- HfSeTe3Ti (Pm): rev-vdW-DF2 average DOS within approximately ±0.4 eV of the Fermi level 0.434 states/eV per atom